VW2 [I4/mmm, #139], +4.5% shear strain between [001] and [110]
functional: MACE-MPA-0 (machine-learned potential)
softest optical mode frequency at q = 0 (negative if unstable): 155.2 1/cm

AlGa4P4Sb [Imm2, #44], -1% biaxial strain in the (001) plane
functional: r²SCAN
softest optical mode frequency at q = 0 (negative if unstable): 66.96 1/cm

Ca2SnO4 [Pbam], +3% biaxial strain in the (001) plane, other dimensions held
functional: GGA-PBEsol
softest optical mode frequency at q = 0 (negative if unstable): 97.91 1/cm

Pb2SSe [I41/amd, #141], at 3 GPa
functional: GGA-PBEsol
softest optical mode frequency at q = 0 (negative if unstable): 36.96 1/cm